Calculated properties

Crystal & Symmetry & Case & Method & Remark & Trapping energy [eV] \\
\hline
BaZnPF & P4/nmm & self-trapped hole & r2SCAN meta-GGA & no self-trapped carrier was found & 0.00 \\